DFT-PBEsol run on Cr6FeCoB4 in #38 finished: average DOS within approximately ±0.4 eV of the Fermi level = 0.758 states/eV per atom, enthalpy of mixing ΔH_mix from the Fmm2 end members Cr3FeB2 and Cr3CoB2 = -1.364 meV/atom
DFT-PBEsol run on Sr4Cu4SOSe2F4 in #107 finished: E_form = -2.0 eV atom⁻¹
HSE06+D3 run on CdClI in #11, atomically thin sheet, 3 ML finished: cleavage energy = 0.1 J/m^2
DFT-HSE06 run on Y2Au2Zn3 in #12 finished: E_form = -0.6 eV atom⁻¹
HISS run on GdCuO3(1 0 0) surface in #62, thickness t = 12.5 Å finished: largest atomic spin magnetic moment = 6.939 Bohr magnetons
DD-r²SCANH run on Cu2CdSiS2Se2 in #5, Ga_Cd, on 1 of 4 sublattice sites finished: calculated widest DOS gap near the Fermi level E_F = 0.281 eV, calculated gap between the highest occupied and lowest unoccupied levels = 0.000 eV
MACE-MPA-0 (machine-learned potential) run on NiAgSe3(0 1 0) surface in #12, thickness t = 5.8 Å finished: specific surface energy = 0.5 J/m^2
DFT-r2SCAN run on Fe8Pt3Ni in #47 finished: unit-cell parameter a = 3.544 Å, lattice parameter b = 3.802 Å, c lattice constant = 11.54 Å